Simulation summary

Calculations on monoclinic Hf3Zr2N4 (C2/m) (under biaxial strain of -2.4% in the (001) plane) with DFT (PBEsol) yield an electronic density of states near the Fermi level (within about 0.2 eV) of 0.315 states/eV per atom, a strain energy of 22.64 meV atom⁻¹ and a mean in-plane stress (negative in compression) of -12.24 GPa.
Calculations on CrCo4Ga3 (P4/mmm) (at 16 GPa) with HISS yield an electronic density of states near the Fermi level (within about 0.2 eV) of 0.295 states/eV per atom, a spin polarization near the Fermi level of -15.48 % and a largest atomic spin magnetic moment of 2.191 Bohr magnetons.
Calculations on orthorhombic PtCu3 (Pmm2) (uniaxially strained by -3% along [010], zero transverse strain) with TASK yield an electronic density of states near the Fermi level (within about 0.2 eV) of 0.286 states/eV per atom and a Fermi-surface average of vF of 7.205 10⁵ m/s.
Calculations on hexagonal PtSi (platinum silicide) (P6_3/mmc) (fixed PtGe cell) with DFT-LDA yield an electronic density of states near the Fermi level (within about 0.2 eV) of 0.377 states/eV per atom and a Fermi-surface average of vF of 8.495 10⁵ m/s.
Calculations on FeB-type manganese monoboride (Pnma) (-0.75% strain applied along the [010] axis) with DFT (PBEsol) yield an electronic density of states near the Fermi level (within about 0.2 eV) of 0.608 states/eV per atom, a spin polarization near the Fermi level of 32.78 %, a largest atomic spin magnetic moment of 1.823 Bohr magnetons, a strain energy of 0.650 meV atom⁻¹ and a σ_uniaxial (tensile > 0) of -3.357 GPa.
With HSE06 hybrid DFT, we obtain for YNi2P2 (Fddd) (on the lattice of YNi2B2) an electronic density of states near the Fermi level (within about 0.2 eV) of 0.226 states/eV per atom.
Calculations on tetragonal Pd2AgSn (P4/mmm) with DFT (PBEsol) yield an electronic density of states near the Fermi level (within about 0.2 eV) of 0.560 states/eV per atom, a Fermi-surface average of vF of 5.093 10⁵ m/s, a Voigt–Reuss–Hill shear modulus of 39.78 GPa, an aggregate Young's modulus Y (VRH) of 109.8 GPa, a stiffness matrix element C11 of 199.9 GPa and a stiffness matrix element C12 of 106.7 GPa.
With DFT (PBEsol), we obtain for Fe2C (I4/mcm) an electronic density of states near the Fermi level (within about 0.2 eV) of 0.892 states/eV per atom, a spin polarization near the Fermi level of -31.10 % and a largest atomic spin magnetic moment of 1.694 Bohr magnetons.
Calculations on rhombohedral Sr2AuAl (R3m) (fixed Sr2RhAl cell) with r2SCAN+rVV10 yield an electronic density of states near the Fermi level (within about 0.2 eV) of 0.952 states/eV per atom and a Fermi-surface average of vF of 3.649 10⁵ m/s.
Calculations on orthorhombic EuAu (Cmcm) with DFT (PBEsol) yield an electronic density of states near the Fermi level (within about 0.2 eV) of 2.331 states/eV per atom, a Fermi-surface average of vF of 1.417 10⁵ m/s, a spin polarization near the Fermi level of 75.54 % and a largest atomic spin magnetic moment of 6.578 Bohr magnetons.
With MS-PBEl, we obtain for tetragonal NpIr2Si2 (P4/nmm) (+1.5% strain applied along the [001] axis) (remark: not the ground state) an electronic density of states near the Fermi level (within about 0.2 eV) of 0.995 states/eV per atom, a spin polarization near the Fermi level of 52.80 %, a largest atomic spin magnetic moment of 3.422 Bohr magnetons, a strain energy of 2.354 meV atom⁻¹ and a σ_uniaxial (tensile > 0) of 3.070 GPa.
Calculations on tetragonal MnNi2Ga (P4/mmm) with HSE06 hybrid DFT yield an electronic density of states near the Fermi level (within about 0.2 eV) of 0.314 states/eV per atom, a spin polarization near the Fermi level of -12.12 % and a largest atomic spin magnetic moment of 3.998 Bohr magnetons. Experimentally, MnNi2Ga (phase not stated) has an ordered moment of 2.8 μB (for Mn, 100 K, polarised neutron diffraction).